First-principles data

## triclinic Lu$_{2}$Co(SO$_{4}$)$_{2}$(TeO$_{3}$)$_{2}$ (P-1, triclinic), T = 300 K
r2SCAN+U results
κ$_{ph}$ ∥ a: 3.0 W/m-K
phonon thermal conductivity along b: 1.8 W/m-K
κ$_{lat}$ (c axis): 2.1 W/m-K

## monoclinic InSe$_{2}$ (C2/m, monoclinic)
r2SCAN+rVV10 and r2SCAN results
effective LO phonon energy ħω_LO: 22 meV

## Ruddlesden–Popper Sr$_{3}$Ti$_{2}$O$_{7}$, Sr 3d core electrons, reference: strontium, in space group 225
DFT (r2SCAN) results
BE relative to the VBM: 131.26 eV
ΔBE: -2.94 eV
initial-state core-level shift: -4.48 eV
final-state relaxation component of ΔBE: 1.54 eV

## orthorhombic iodosyl trifluoride (IOF$_{3}$) (P2$_{1}$2$_{1}$2$_{1}$, orthorhombic), valence-band holes
HSE06 + SOC results
thermopower at 900 K for a doping level of 1e+18 cm⁻³: 700 μV/K
thermopower at 900 K for a doping level of 1e+19 cm⁻³: 502 μV/K
thermopower at 900 K for a doping level of 1e+20 cm⁻³: 306 μV/K
thermopower at 900 K for a doping level of 1e+21 cm⁻³: 133 μV/K

## orthorhombic Ag$_{3}$NbTe$_{2}$Se$_{2}$ (Cmm2, orthorhombic)
r2SCAN+rVV10 and r2SCAN results
C$_{11}$: 42.7 GPa
C$_{12}$: 21.4 GPa
C$_{13}$: 11.9 GPa
C$_{22}$: 41.1 GPa
C$_{23}$: 12.1 GPa
C$_{33}$: 48.0 GPa

## trigonal Ag$_{2}$Sc$_{2}$TiS$_{6}$ (P-31m, trigonal)
r2SCAN + SOC results
remark: The undoped crystal's own electrons and holes change the coefficient by 10 μV/K or more up to 10¹⁸ per cm³ at 600 K and up to 10¹⁹ at 900 K, and the second set's often at heavier doping and lower temperature too. Those values hang on the gap, and on giving electrons and holes the same relaxation time. r2SCAN usually makes a gap too narrow. HSE06 gives these bands a gap of 1.23 eV
intrinsic thermopower at 600 K: 253 μV/K
intrinsic thermopower at 900 K: 237 μV/K

## La$_{3}$Al$_{5}$O$_{12}$ garnet
DFT (r2SCAN) results
optical permittivity ε$_{opt}$: 3.56
lattice contribution to the static dielectric constant: 8.75
refraction index: 1.89
linear birefringence: 0.000
R (below E$_{g}$): 0.094
optical polarizability: 26.2 Å³ per formula unit

## trigonal NiGeTeO$_{6}$ (P-31c, trigonal)
hybrid DFT (HSE06) results
optical permittivity ε$_{opt}$: 3.84
refraction index: 1.96
linear birefringence: 0.144
R (below E$_{g}$): 0.105
optical polarizability: 11.1 Å³ per formula unit

## triclinic AgTiF$_{6}$ (P-1, triclinic), T = 300 K
DFT (r2SCAN) results
frequency at 50% cumulative lattice thermal conductivity: 47 1/cm
frequency at 90% cumulative lattice thermal conductivity: 367 1/cm

## rhombohedral ZnPtF$_{6}$ (R-3, rhombohedral), negative charge carriers (e⁻)
HSE06 + SOC results
thermopower at 600 K for a doping level of 1e+18 cm⁻³: -780 μV/K
thermopower at 600 K for a doping level of 1e+19 cm⁻³: -582 μV/K
thermopower at 600 K for a doping level of 1e+20 cm⁻³: -384 μV/K
thermopower at 600 K for a doping level of 1e+21 cm⁻³: -191 μV/K

## monoclinic Ca$_{3}$Ce$_{2}$ZrN$_{6}$ (C2/m, monoclinic), T = 600 K
DFT (r2SCAN) results
frequency at 50% cumulative lattice thermal conductivity: 70 1/cm
frequency at 90% cumulative lattice thermal conductivity: 218 1/cm

## rhombohedral TlPrTe$_{2}$ (R-3m, rhombohedral)
r2SCAN + SOC results
remark: The undoped crystal's own electrons and holes change the coefficient by 10 μV/K or more up to 10¹⁸ per cm³ at 900 K, and the second set's often at heavier doping and lower temperature too. Those values hang on the gap, and on giving electrons and holes the same relaxation time. r2SCAN usually makes a gap too narrow. In the DFT code and without spin-orbit coupling, HSE06 gives these bands a gap of 0.95 eV
intrinsic carrier concentration n$_{i}$ at T = 600 K: 6.7e+16 cm^-3
intrinsic carrier concentration n$_{i}$ at T = 900 K: 1.1e+18 cm^-3

## orthorhombic Pd$_{3}$B (Pnma, orthorhombic)
DFT (r2SCAN) results
TCR at 300 K: 0.38 % per K
electrical resistivity at 77 K: 2.3 uOhm cm
ρ$_{wire}$ (8 nm, 300 K, best of three axes): 24 uOhm cm
electronic mean free path λ at T = 300 K weighted by contribution to the current: 9.6 nm
Drude lifetime τ$_{D}$ at T = 300 K: 16 fs
electronic thermal conductivity from the Wiedemann–Franz law at 300 K: 50 W/m-K

## monoclinic C$_{16}$H$_{14}$K$_{2}$N$_{6}$O$_{5}$ (C2, monoclinic)
r2SCAN+rVV10 results
maximum phonon frequency: 3460 1/cm
highest zone-center longitudinal optical phonon frequency: 3460 1/cm
centroid of the phonon DOS: 1029 1/cm
equivalent Debye temperature for the first phonon frequency moment: 1974 K
width of the largest phonon bandgap: 1354 1/cm
zero-point vibrational energy: 191.4 meV/atom

## orthorhombic calcium plumbate (Ca$_{2}$PbO$_{4}$) (Pbam, orthorhombic), T = 300 K
DFT (r2SCAN) results
κ$_{ph}$ ∥ a: 6.0 W/m-K
phonon thermal conductivity along b: 6.1 W/m-K
κ$_{lat}$ (c axis): 12 W/m-K

## monoclinic lithium metavanadate (C2/c, monoclinic)
DFT (r2SCAN) results
remark: has imaginary modes
optical permittivity ε$_{opt}$: 3.66
refraction index: 1.91
linear birefringence: 0.193
R (below E$_{g}$): 0.098
optical polarizability: 6.51 Å³ per formula unit
highest polar LO phonon frequency: 1042 1/cm